Computed values

| compound | symmetry | system | theory | result |
|---|---|---|---|---|
| Ca5MgZn2 | Fmmm | - | DFT (PBEsol) | mean density of states in a window of roughly ±0.4 eV centred on EF 0.976 states/eV per atom |
| ScCu6Si2 | P4/mmm | neutral V_{Si}, 36-atom cell | HSE06 hybrid DFT | mean density of states in a window of roughly ±0.4 eV centred on EF 0.289 states/eV per atom |
| Cr3GaN | R-3m | Hg_{Ga}, 1 in 7 | mBEEF | mean density of states in a window of roughly ±0.4 eV centred on EF 0.885 states/eV per atom |
| CaPt7Bi2P2 | I4/mmm | Co_{Pt} (12-fold site), 1 in 14 | HSE06 hybrid DFT | mean density of states in a window of roughly ±0.4 eV centred on EF 0.300 states/eV per atom; near-EF spin polarization -2.48 %; net magnetic moment of the simulation cell (spin only) 1.897 Bohr magnetons; maximum local spin moment 1.947 Bohr magnetons |
| TiTaRu2 | Cmmm | Hf_{Ti} (site 2 of 2), 1 in 6 | DFT-LDA | mean density of states in a window of roughly ±0.4 eV centred on EF 1.086 states/eV per atom |
| Mn3Al9Ga | C2/m | middle pair | r2SCAN+rVV10 | mean density of states in a window of roughly ±0.4 eV centred on EF 0.393 states/eV per atom; near-EF spin polarization -14.11 %; net magnetic moment of the simulation cell (spin only) 10.75 Bohr magnetons; maximum local spin moment 2.124 Bohr magnetons |
| Sr3InO | Pmma | neutral V_{In}, 30-atom cell | r2SCAN+D3(BJ) | mean density of states in a window of roughly ±0.4 eV centred on EF 0.527 states/eV per atom |
| YZr4Ru5 | P4/mmm | Hf substituting for Y, 1 in 4 | MS0 | mean density of states in a window of roughly ±0.4 eV centred on EF 0.259 states/eV per atom |
| Ti4MoAl3 | P4/mmm | - | r2SCAN+D3(BJ)-ATM | mean density of states in a window of roughly ±0.4 eV centred on EF 0.760 states/eV per atom |
| ZrS | P4/nmm | - | HISS | mean density of states in a window of roughly ±0.4 eV centred on EF 0.472 states/eV per atom |
| Ti6C5O | C2/m | neutral V_{Ti} (site 2 of 2), 36-atom cell | HSE06 hybrid DFT | mean density of states in a window of roughly ±0.4 eV centred on EF 0.146 states/eV per atom |
| Sr3AlO | Pm-3m | - | r2SCAN meta-GGA | mean density of states in a window of roughly ±0.4 eV centred on EF 0.648 states/eV per atom |
| Sc5Ge2Te2 | Cmce | neutral Sc_{Ge}, 36-atom cell | HISS | mean density of states in a window of roughly ±0.4 eV centred on EF 0.611 states/eV per atom |
| ScHfTi2Sb2 | I4mm | - | TASK | mean density of states in a window of roughly ±0.4 eV centred on EF 0.714 states/eV per atom |
| BaZnIn3 | I4mm | neutral B_{i}, 25-atom cell | MS0 | mean density of states in a window of roughly ±0.4 eV centred on EF 0.324 states/eV per atom |
| CaHf2Ni9 | C2/m | - | AM05 | mean density of states in a window of roughly ±0.4 eV centred on EF 1.103 states/eV per atom; maximum local spin moment 0.000 Bohr magnetons |